Simulation summary

Crystal & Space group & Case & Theory & Remark & Result \\
\hline
α-Al2O3 & R-3c, no. 167 & S_O, charge +1, spin 1/2, about C2 symmetry, nucleus: Al with 5 O at 1.77 to 2.09 Å and 1 S at 2.28 Å, 2.28 Å from the atom with the most spin, mean of 2 alike & HSE06 & this charge is never the stable one & ²⁷Al nuclear quadrupole coupling constant (NQCC) -7.31 MHz; electric field gradient asymmetry parameter 0.84; Voronoi atomic spin population ρ 0.016 electrons; PAW-sphere p spin population of the atom 0.003 electrons; atomic d spin population ρd (PAW sphere) 0.003 electrons \\
AlN & - & Ti_Al, charge -1, spin 1, about C3v symmetry, nucleus: Al with 4 N at 1.83 to 1.90 Å, 3.15 Å from the atom with the most spin, mean of 6 alike & PBEsol on HSE06 geometries & - & ²⁷Al nuclear quadrupole coupling constant (NQCC) -3.81 MHz; Voronoi atomic spin population ρ 0.014 electrons \\